Computed values

[PBEsol] rhombohedral potassium bismuth selenide KBiSe2 (space group R3m) (remark: without LO-TO splitting): maximum zone-center phonon frequency (no LO-TO splitting) = 159 cm⁻¹
[PET-OMat-S+D3(BJ) (machine-learned potential)] monoclinic calcium niobium nitride Ca2NbN3 (space group C2/c) (remark: without LO-TO splitting): maximum zone-center phonon frequency (no LO-TO splitting) = 737 cm⁻¹